Computed values

We ran rSCAN on O5TiW (space group I4mm) (remark: doubtful: it includes the strain energy of another functional's geometry) and found that its heat of formation is -2.59 eV per atom. When Co3RuSi8 (space group Pmmm) is calculated with GFN1-xTB (tight binding), the wavenumber of the lowest-lying optical phonon at the Brillouin zone centre (negative if imaginary) is 77.06 1/cm. When Li2CuS2 (space group I-4) is calculated with PBE, the ΔE relative to the P-4m2 ordered structure (67% unlike pairs) is 38.86 meV per atom. We ran PET-OMat-S (machine-learned potential) on Fe3CoPd8 (space group P2/m) and found that its atomic volume is 14.3 Å^3/atom.